Computed values

formula, space group, theory, result
PuHIBr, R3m, r²SCAN+rVV10, energy of exfoliation 13.8 meV/Å^2; energy per atom required to isolate a layer from the bulk 48 meV/atom; vacuum level shift ΔE_vac across the layer 0.05 eV
BiTi2Se6, C2/m, r²SCAN+rVV10, energy of exfoliation 18.5 meV/Å^2; energy per atom required to isolate a layer from the bulk 75 meV/atom; exfoliation energy from a more stable stacking 20.5 meV/Å^2; density of states D(EF) of the free-standing layer 0.27 per eV per atom; work function of the layer 6.00 eV